compound & space group & case & theory & remark & energy of the lowest plasmon for the best-conducting or the mean polarisation [eV] \\
\hline
NaSrCa2Nb4O12 & Pm & - & r²SCAN, for the best-conducting or the mean polarisation & - & 2.00 \\
CaRhIn$_{2}$ & Cmcm & - & r²SCAN, for the best-conducting or the mean polarisation & above a zero of ε1 at 2.57 eV that is too damped to count & 12.08 \\
L12 Mg$_{3}$In & - & - & r²SCAN, for the best-conducting or the mean polarisation & - & 11.53 \\
RhPdAl$_{2}$ & Fm$\bar{3}$m & - & r²SCAN, for the best-conducting or the mean polarisation & above a zero of ε1 at 2.40 eV that is too damped to count & 19.31 \\
Ca$_{3}$Sc$_{2}$S$_{5}$ & R$\bar{3}$m & wavelength: 555, thickness: 200 & r²SCAN, for the best-conducting or the mean polarisation & - & 1.80 \\
Y$_{2}$ZrN$_{3}$ & C2/m & - & r²SCAN, for the best-conducting or the mean polarisation & - & 2.01 \\
LiZn$_{5}$N$_{4}$ & P$\bar{4}$2m & wavelength: 633, thickness: 10 & r²SCAN, for the best-conducting or the mean polarisation & - & 1.86 \\
Ca$_{7}$ZrIrZn & P4/nmm & - & r²SCAN, for the best-conducting or the mean polarisation & above a zero of ε1 at 3.13 eV that is too damped to count & 9.97 \\
NaLi$_{3}$Cu$_{2}$Sn$_{2}$ & P3m1 & - & r²SCAN, for the best-conducting or the mean polarisation & above a zero of ε1 at 3.06 eV that is too damped to count & 11.68 \\
Cu$_{14}$Zn$_{9}$Si$_{3}$ & R3m & - & r²SCAN, for the best-conducting or the mean polarisation & - & 14.59 \\
Co$_{2}$FeGa & Fm$\bar{3}$m & - & r²SCAN, for the best-conducting or the mean polarisation & - & 1.14 \\
Ti$_{6}$Ge$_{2}$N$_{9}$ & P$\bar{3}$m1 & - & r²SCAN, for the best-conducting or the mean polarisation & - & 2.07 \\
CsAu$_{2}$Cd$_{2}$ & I4/mmm & - & r²SCAN, for the best-conducting or the mean polarisation & above a zero of ε1 at 1.38 eV that is too damped to count & 6.79 \\
CaLa$_{2}$Bi$_{2}$HfO$_{4}$ & Amm2 & - & r²SCAN, for the best-conducting or the mean polarisation & - & 2.04 \\
Nb2ON2F & Cmmm & wavelength: 633, thickness: 10 & PBEsol, for the best-conducting or the mean polarisation & - & 1.78 \\
Sc$_{4}$Si$_{7}$ & P$\bar{6}$m2 & - & r²SCAN, for the best-conducting or the mean polarisation & above a zero of ε1 at 3.27 eV that is too damped to count & 16.97 \\
YZrN2 & Fd-3m & - & r²SCAN, for the best-conducting or the mean polarisation & - & 2.39 \\
Ca$_{2}$La$_{2}$TeSe$_{3}$ & R$\bar{3}$m & - & r²SCAN+rVV10, for the best-conducting or the mean polarisation & - & 1.52 \\
Li4MgZr15N20 & Pm & - & r²SCAN, for the best-conducting or the mean polarisation & - & 1.90 \\
Pt2ZnAlGeSi & Pnma & - & r²SCAN, for the best-conducting or the mean polarisation & above a zero of ε1 at 2.73 eV that is too damped to count & 17.37 \\
Sc8Sb2TeSeI8 & P2/m & - & r²SCAN, for the best-conducting or the mean polarisation & above a zero of ε1 at 1.36 eV that is too damped to count & 16.50 \\
TiNb2S9 & P21/m & - & r²SCAN, for the best-conducting or the mean polarisation & above a zero of ε1 at 2.45 eV that is too damped to count & 21.22 \\
RbBa$_{3}$O$_{2}$ & Cmcm & - & r²SCAN, for the best-conducting or the mean polarisation & - & 2.05 \\
Fe7Co & Im-3m & - & r²SCAN, for the best-conducting or the mean polarisation & above a zero of ε1 at 2.05 eV that is too damped to count & 7.08 \\
La$_{3}$MgO & Pm$\bar{3}$m & - & r²SCAN+rVV10, for the best-conducting or the mean polarisation & above a zero of ε1 at 1.44 eV that is too damped to count & 5.61 \\
Al$_{15}$Si$_{3}$P$_{11}$ & Pmm2 & - & r²SCAN, for the best-conducting or the mean polarisation & - & 0.89 \\
YMnTe$_{4}$ & P4/nmm & - & r²SCAN+rVV10, for the best-conducting or the mean polarisation & - & 2.08 \\
Cd2B9N9 & P-6 & - & r²SCAN, for the best-conducting or the mean polarisation & above a zero of ε1 at 1.80 eV that is too damped to count & 2.70 \\
NiVTeBr2 & P-3m1 & wavelength: 555, thickness: 200 & r²SCAN, for the best-conducting or the mean polarisation & above a zero of ε1 at 0.65 eV that is too damped to count & 17.40 \\
Ta$_{6}$Zn$_{7}$ & R$\bar{3}$m & - & r²SCAN, for the best-conducting or the mean polarisation & above a zero of ε1 at 1.49 eV that is too damped to count & 18.25 \\
Li$_{2}$MgGa & R$\bar{3}$m & - & r²SCAN, for the best-conducting or the mean polarisation & above a zero of ε1 at 1.60 eV that is too damped to count & 11.92 \\
CdIn & Pm$\bar{3}$m & wavelength: 633, thickness: 10 & PBEsol, for the best-conducting or the mean polarisation & - & 8.51 \\